Computed values

Compound & Symmetry & System & Functional & Remark & Result \\
\hline
TiZr2S5Se & Cm & -2.25% biaxial strain in the (001) plane & rev-vdW-DF2 & - & median energy of the optical transitions 2.271 eV; energy relative to the unstrained cell 6.552 meV/atom; mean in-plane stress, positive in tension -2.129 GPa \\
orthorhombic In3Al2AsSb4 & Imm2, #44 & same cell size and shape as In3Ga2AsSb4 & r2SCAN meta-GGA & - & median energy of the optical transitions 3.597 eV \\
orthorhombic ordered TiCl1.5Br1.5 & Amm2, #38 & ε_biax = -1.5% in the (010) plane & r2SCAN+D3(BJ) & - & median energy of the optical transitions 3.264 eV; energy relative to the unstrained cell 2.769 meV/atom; mean in-plane stress, positive in tension -0.972 GPa \\
tetragonal AlHf2NbO8 & I-4m2, #119 & ε_biax = -0.8% in the (001) plane & r2SCAN meta-GGA & - & median energy of the optical transitions 8.721 eV; energy relative to the unstrained cell 2.058 meV/atom; mean in-plane stress, positive in tension -3.182 GPa \\
trigonal InSnO3 & P-31m, #162 & ε_biax = -1.6% in the (0001) plane & DFT (PBEsol) & - & median energy of the optical transitions 5.729 eV; energy relative to the unstrained cell 4.973 meV/atom; mean in-plane stress, positive in tension -2.835 GPa \\
rhombohedral Mg2AlBiO6 & R3, #146 & - & r2SCAN meta-GGA & - & median energy of the optical transitions 8.146 eV \\
monoclinic Sn3PbO8 & Pm, #6 & ε_biax = +1% in the (001) plane & SCAN+rVV10 & - & median energy of the optical transitions 7.330 eV \\
rhombohedral CaSbO3 & R-3, #148 & same cell size and shape as CaBiO3 & HLE17 & - & median energy of the optical transitions 5.500 eV \\
InGa2AlSb4 & Fmm2 & - & HSE06 hybrid DFT & - & median energy of the optical transitions 3.755 eV \\
tetragonal MgAg2F8 & I422, #97 & - & DFT (PBEsol) & - & median energy of the optical transitions 4.015 eV \\
tetragonal bismuth germanate & I4/mmm, #139 & - & rev-vdW-DF2 & - & median energy of the optical transitions 6.144 eV \\
NiAs-type barium oxide & - & ε_biax = -2.4% in the (11-20) plane & TASK & - & median energy of the optical transitions 9.796 eV \\
Sr3MoO6 & C2/m & - & mBEEF & - & median energy of the optical transitions 7.869 eV \\
cubic GeTiO3 & Pm-3m, #221 & - & GW (G0W0 from PBE) & doubtful: the step to a band edge, which was taken from another method's bands, may not hold here & median energy of the optical transitions 5.803 eV \\
tetragonal ordered Si0.5Ge0.5 & P-4m2, #115 & - & HSE06+BSE & - & median energy of the optical transitions 3.838 eV \\
CrSi2 & Fddd & +2.25% shear strain between [010] and [100] & mBJ & - & median energy of the optical transitions 2.472 eV \\